formula; system; theory; remark; result
AlMe3 adsorbed on fluorinated monoclinic HfO2(-111), with 18.3 F per nm²; coverage 0.76 per nm², intact; RPBE-D3//r2SCAN+rVV10; "not checked against measurements; partly dissociated, with a bond stretched by over 18%; the surface is metastable, as it has a lower form; at best metastable, as a reacted form is lower in r2SCAN+rVV10; a bond of the surface opens"; binding energy relative to ½ Al2Me6(g) (negative = more stable than the free dimer) 0.01 eV
AlCl3 adsorbed on fluorinated rutile TiO2(110), with 5.2 terminal F and 5.2 bridging F per nm²; coverage 0.87 per nm², intact; RPBE-D3//r2SCAN+rVV10; "not checked against measurements; the gap nearly closes, so it's sensitive to the cell and method; depends on the slab's thickness; the surface is metastable, as it has a lower form"; binding energy relative to ½ Al2Cl6 (negative = more stable than ½ Al2Cl6) -0.34 eV
AlCl3 on F- and NH-terminated β-Si3N4(0001) (6.0 and 6.0 per nm², respectively); not dissociated, surface concentration 0.67E14 cm-2; ωB97M-V//r2SCAN+rVV10; not checked against measurements; binding energy relative to ½ Al2Cl6 (negative = more stable than ½ Al2Cl6) -0.40 eV
clean InN(11-20) surface; reaction GaCH3(g) → GaCH3* (adsorption of a growth species), 1.40 nm² simulation cell; r2SCAN+rVV10; not checked against measurements; adsorption energy Ead (more negative means stronger binding) -2.76 eV
O adsorbed on Cu(110); oxygen coverage of 1.8 nm⁻², most stable position; r2SCAN+rVV10 on rescaled rev-vdW-DF2 geometries; the same calculation in rev-vdW-DF2 missed its lab check on pure metals; O adsorption energy E_ads referenced to gas-phase H2O minus H2 (negative values are exothermic) 0.58 eV
clean InP(110) surface; reaction GaCH3(g) → GaCH3* (adsorption of a growth species), 1.47 nm² simulation cell; RPBE//r2SCAN+rVV10; not checked against measurements; adsorption energy Ead (more negative means stronger binding) -1.16 eV
H adsorbed on Ir(111); hydrogen coverage of 1.7 nm⁻², most stable position; r2SCAN+rVV10 on rescaled rev-vdW-DF2 geometries; the same calculation in rev-vdW-DF2 missed its lab check on pure metals; adsorption energy of H relative to ½ H2(g) (negative = exothermic) -0.58 eV
H-covered AlN(000-1); reaction GaH(g) → GaH* (adsorption of a growth species), H on three top atoms in four, 1.00 nm² cell; r2SCAN+rVV10; not checked against measurements; adsorption energy (negative if bound) -1.58 eV